First-principles data

Formula  Space group  System  Method  Remark  Result
α-cristobalite SiO2(101) with 4.9 F per nm²  -  etch step (*O)3SiF + Cl(g) → (*O)2SiClF + *O• (Cl• breaking the Si-O back bond, from the Si side), 1.63 nm² cell  transition-state theory on rev-vdW-DF2//r²SCAN+rVV10  r2SCAN+rVV10 missed its lab check on barriers; a lower path may exist; semilocal DFT tends to lower or remove radicals' barriers  log₁₀ of the surface reaction rate constant k (s⁻¹) from the adsorbed state at 25 °C -7.0; log₁₀ of the surface reaction rate constant k (s⁻¹) from the adsorbed state at 250 °C 1.4
Sr10Al4Si6O  Immm  r2SCAN structure, axes a < b < c  r²SCAN+SOC + Boltzmann transport with a constant mean free path  the same calculation in r2SCAN missed its lab check; the mean Hall coefficient's sign depends on the scattering that is assumed; so anisotropic that a polycrystal's value can lie far from the mean; numerically unsure, as it hardly conducts in one direction  ordinary RH at 295 K (H ∥ a, low-field limit, negative if electron-like) 369 ×10⁻¹⁰ m³/C; ordinary RH at 295 K (H ∥ b, low-field limit, negative if electron-like) 0.323 ×10⁻¹⁰ m³/C; low-field ordinary Hall coefficient RH at 295 K for B ∥ c 8.03 ×10⁻¹⁰ m³/C; directional mean of the ordinary Hall coefficient for ωcτ ≪ 1 at 295 K (RH < 0 for electrons) 126 ×10⁻¹⁰ m³/C
the gas-phase dissociation RuO2I2 → RuOI2 + O  -  -  PBE0-D3(BJ)//ωB97X-D3(BJ)  not checked against measurements; a ground state's spin is unsure  bond cleavage energy at 0 K 3.97 eV
gas-phase dissociation AlBr3(NHMe2) → AlBr3 + HNMe2  -  -  B2GP-PLYP-D3(BJ)//ωB97X-D3(BJ)  not checked against measurements  bond cleavage energy at 0 K 1.86 eV
4H-silicon carbide  -  B_C, 4H polytype, charge 0, spin 1/2, on the quasi-cubic site of C, about C1 symmetry, nucleus: Si with 3 C at 1.89 to 1.90 Å and 1 B at 1.92 Å, 1.92 Å from the atom with the most spin, mean of 2 alike  PBEsol on HSE06 geometries  the isotropic part lacks core polarization  isotropic hyperfine constant a(²⁹Si) 13.3 MHz; b(²⁹Si) (A∥ = a + 2b) 0.30 MHz
free-standing (101) slab of polar orthorhombic (Pca21) ZrO2 with 8 cation layers  -  polar axis c, at +3% biaxial strain, with 1 × (OH⁻ added on the positive face and H⁺ added on the negative face) per 39 Å² cell  HSE06 on r²SCAN+rVV10 geometries  not checked against measurements; sensitive to the arrangement of H  vacuum level difference between the polar faces (positive minus negative) 1.78 eV; shift in bulk-based ionization potential from the bare-slab value (averaged over both surfaces) 0.40 eV
polar orthorhombic (Pca21) HfO2 with Ca on 3.12% of the cation sites and compensating vacancies on 1.56% of the O sites  -  (111) film at +2% biaxial strain, one quasi-random Hf31CaO63 cell  DFT (LDA)  not checked against measurements  ⟨ε^S⟩, static relative permittivity 23.2; out-of-plane static dielectric constant at fixed strain 22.4; ⟨ε∞⟩ 5.08; clamped static relative permittivity along a (long axis) 20.3; κ along b (static, fixed strain) 25.2; ε33^S (static, polar axis c) 24.1
CaNiH3  Pm-3m  r2SCAN structure  HSE06 + Boltzmann transport with a constant mean free path  not checked against measurements  Δρ⊥/ρ0 (orbital, averaged over three axes, Bλ = 100 T·nm) 0.34 %; Δρ⊥/ρ0 (orbital, averaged over three axes, Bλ = 1000 T·nm) 13 %; orbital contribution to the longitudinal magnetoresistance at Bλ = 100 T nm, averaged over x, y and z 0.067 %; orbital contribution to the longitudinal magnetoresistance at Bλ = 1000 T nm, averaged over x, y and z 1.1 %
rutile phase of TiO2  -  (111) film strained 50% of the way to the lattice of SnO2, space group Cc, the ideal rutile cell's axes a ≤ b, single domain at 0 K and fixed strain  DFT-PBEsol  the same calculation in r2SCAN+rVV10 missed its lab check; the cell is polar, so this may be a frozen ferroelectric's response; undoped rutile TiO2 comes out much too soft  lowest principal value of the static dielectric constant κ 81.9; intermediate principal value of the static permittivity tensor 165; largest principal static dielectric constant 510
hexagonal lanthana  -  N_O, charge 0, spin 1/2, on the O site with 6 La at a mean 2.73 Å, about D3d symmetry  DD-PBE0 on HSE06 geometries  -  summed spin population Σρ(La) 0.04 electrons; summed spin population Σρ(N) 0.90 electrons; summed spin population Σρ(O) 0.07 electrons
La3Ni2B2N3  #139  r2SCAN structure  DFT-HSE06  -  ⟨vF⟩ 6.60 ×10⁵ m/s
MoO2(NH3)Cl2* dissociation to MoO2(NH2)Cl2* and H* on the Mo/N termination of β-Mo2N(001)  -  -  optB88-vdW//rev-vdW-DF2  the same calculation in rev-vdW-DF2 missed its lab check; only an estimate, as no saddle converged  forward activation barrier from the adsorbed reactant 2.08 eV
a-In–Ga–Zn–O with cation ratio In:Ga:Zn = 1:3:2  -  O atom (bonded to 1 In and 3 Zn at 2.02 to 2.10 Å), defect-free, quenched sample 4  DFT-r2SCAN  such values missed their lab check; a learned potential made the glass  ¹⁷O QCC (C_Q) -1.94 MHz; EFG asymmetry parameter η 0.69
pristine α-MoO3(010)  -  ligand transfer O* + CCl4 → O-CCl3* + Cl*, which hands Cl to a top Mo atom (originally bonded to 6 O), 1.29 nm² cell  RPBE//r²SCAN+rVV10  not checked against measurements; the slab may be too thin  adsorption energy before reaction (negative if bound) 0.21 eV; reaction energy referenced to the separated reactants 1.61 eV
bare W(110)  -  reaction SiH3(NiPr2) → SiH2(NiPr2)* + H* (SiH3(NiPr2) = (diisopropylamino)silane) at a full inhibitor layer of butanethiol (bound by BuSH → C4H9* + S* + ½ H2; 2.7 per nm²), 1.48 nm² cell  optB88-vdW//r²SCAN+rVV10  not checked against measurements; a higher saddle may lie on the way; the inhibitors move aside, over an unknown barrier  apparent activation energy relative to the separated reactants -1.33 eV; energy barrier with respect to the adsorbed state 0.11 eV
the aqueous cleavage of the Si-O bond of Si(OH)-O at a bridgehead of the cage Si(OSiH2O)3SiH (a cluster model of SiO2) by HF2⁻  -  3 further explicit waters, etchant at 1 mol/L, associative path  ωB97M-V/SMD//B3LYP-D4  this method missed its lab check  Gibbs free energy of activation ΔG‡ at 25 °C for the greatest climb from the reactants or any previously reached minimum 41.2 kJ/mol; log10(k_Eyring/s⁻¹) per bond at 25 °C with 1 mol/L etchant 5.6; log10 of the bimolecular Eyring rate constant per bond (L mol⁻¹ s⁻¹, 25 °C, dilute limit) 5.6
a-Si3N4 slab terminated by NH2 (4.3 nm⁻²) and NH (4.3 nm⁻²)  -  reaction [C2H3O2]* + HfCp(NMe2)3 → NMe2* + [C2H3O2]Hf(C5H5)(NMe2)2 (HfCp(NMe2)3 = (cyclopentadienyl)tris(dimethylamido)hafnium) at a full inhibitor layer of acetic acid (bound by AcOH + NH2* → C2H3O2* + NH3; 4.3 per nm²), 1.16 nm² cell, gas at 10 Pa  transition-state theory on HSE06-D3(BJ)//r²SCAN+rVV10  not checked against measurements; a higher saddle may lie on the way; its edge-sharing tetrahedra may be unusually reactive; one patch of a glass that a learned potential made; the slab has a lower form; with estimated vibrations  log10 of the site-normalised net rate (s⁻¹) at 150 °C, parallel reactions not considered -35.6; log10 of the site-normalised net rate (s⁻¹) at 250 °C, parallel reactions not considered -29.6; log10 of the site-normalised net rate (s⁻¹) at 350 °C, parallel reactions not considered -25.5
RuO3_ads on ruthenium (10-11)  -  -  optB88-vdW//rev-vdW-DF2  the same calculation in rev-vdW-DF2 missed its lab check  adsorption energy E_ads (negative = bound) -5.57 eV; formation energy relative to Ru(s), H2O(g) and H2(g) 0.19 eV
amorphous SiOCN network in which 11% of the atoms are hydrogen (simulation cell Si40O40N18C10H14)  -  one Cl2 molecule  transition-state theory on PBE0-D3(BJ) on r²SCAN+rVV10 geometries  not checked against measurements; the glass is a bond-switching model; for the intact gas, which may also react with the glass; may be too low, as a cell with no path isn't counted; uncertain by an order of magnitude or more; a real film may be far more permeable  common logarithm of the infinite-dilution permeability in mol m⁻¹ s⁻¹ Pa⁻¹ at T = 200 °C (median of 2 supercells) -20.8; common logarithm of the infinite-dilution permeability in mol m⁻¹ s⁻¹ Pa⁻¹ at T = 400 °C (median of 2 supercells) -19.3
reaction TiHCpCl2* → TiCpCl2* + H* on Al-terminated Al3Ti(110)  -  -  harmonic transition-state theory on RPBE//rev-vdW-DF2  -  base-10 logarithm of the forward reaction rate constant in s⁻¹ at 200 °C 8.3; base-10 logarithm of the forward reaction rate constant in s⁻¹ at 300 °C 9.2; base-10 logarithm of the forward reaction rate constant in s⁻¹ at 400 °C 9.8; log10(k_rev/s⁻¹) at 300 °C, per site at unit coverages 9.9
amorphous InGaZnO4 (cooled at 3 K/ps)  -  Ga atom (bonded to 4 O; 3.22 Å from the defect) at an O vacancy (charge 0; the missing O was bonded to 2 Ga and 1 Zn; nearest metals Zn at 1.4 Å, Ga at 1.6 Å, Ga at 2.6 Å, Ga at 3.2 Å and Zn at 3.5 Å)  DFT-r2SCAN  such values missed their lab check; a learned potential made the glass; the sign means little, as η is near 1  ⁷¹Ga NMR quadrupolar coupling parameter C_Q 13.3 MHz; EFG asymmetry parameter η 0.93
layered hexagonal (held flat) GaN with Y on 8.33% of the cation sites  -  clamped to the wurtzite phase's (0001) plane at +2% biaxial strain, one quasi-random Ga44Y4N48 cell  HSE06 on r²SCAN+rVV10 geometries  this method missed its lab check  calculated electronic band gap (counting any defect levels) 2.76 eV
ScF3(100) slab at its fivefold-coordinated site  -  reaction Sc* + 3 F* + 2 HNMe2(g) → Sc vacancy + ScF(NMe2)2(g) + 2 HF(g) at a top Sc atom (originally bonded to 5 F), 1.62 nm² cell  RPBE//r²SCAN+rVV10  r2SCAN+rVV10 missed its lab check on which materials etch; the vacancy's form may be peculiar to r2SCAN+rVV10  overall energy of reaction per atom etched 7.29 eV
one Ar atom on free-standing graphene with a single C vacancy  -  at the transition state for passing through  r²SCAN+rVV10  -  energy cost of deforming the sheet 4.07 eV; total spin moment Ms 2 Bohr magnetons